| Formula | Space group | Case | Method | Remark | Result |
|---|---|---|---|---|---|
| otherwise H-covered Si(110) | - | band of the Si-H stretch of SiH bonded to three Si (2 modes per cell) at the reacting site before the step Si2H5* → SiH* + SiH4(g) (at two bonded surface atoms (Si-Si2H5 and Si-H)), 1.3 nm² cell | DFT (PBEsol) | - | harmonic vibrational frequency (intensity-weighted average) 2087 1/cm |
| α-quartz SiO2 | P3221 | B on Si's site next to Mg on Si's site, charge -1, C1 symmetry, local vibrational mode: the 2nd highest of 4 | RPBE at r2SCAN's lattice | its lab check passed, but had no case like this | mode frequency (harmonic) 1321 1/cm |